Calculated properties

Q: What does HSE06 on r2SCAN+rVV10 geometries give for perovskite SrZrO3:Ga,F (1 Ga_Zr + 1 F_O per 8 f.u.) (most stable configuration found, fully relaxed cell, P1 symmetry) (remark: not checked against measurements)?
A: The computed E_gap is 5.32 eV.

Q: What does HSE06 on r2SCAN+rVV10 geometries give for an antiparallel bilayer of boron phosphide in Ab Ba stacking (stacking listed bottom to top, anions in uppercase) (remark: not checked against measurements)?
A: The computed E_gap is 1.32 eV.

Q: What does HSE06 on r2SCAN+rVV10 geometries give for wurtzite AlN with Zr on 6.25% of the cation sites and compensating vacancies on 2.08% of the cation sites ((0001) film at +3% biaxial strain, one quasi-random Al44Zr3N48 cell, lowest unconstrained path found for polarization reversal in 48 formula units)?
A: The computed E_gap (at the transition state) is 3.75 eV.

Task: estimate the HSE06 on r2SCAN+rVV10 geometries result for polar Pca2₁ ZrO2 containing Be on 3.12% of cation sites together with compensating O-site vacancies on 1.56% of O sites ((001) film, equibiaxial strain +2%, one SQS realization (Zr31BeO63), lowest unconstrained path found for polarization switching in 32 f.u.) (remark: the saddle is unconfirmed).
Answer: computed E_gap (at the transition state) 5.59 eV